Calculations on Si: silicon with 1 C and 1 Si added, in charge state +2, structure c7a0d7 with r2SCAN meta-GGA yield a ΔE vs. initial structure of -0.76 eV.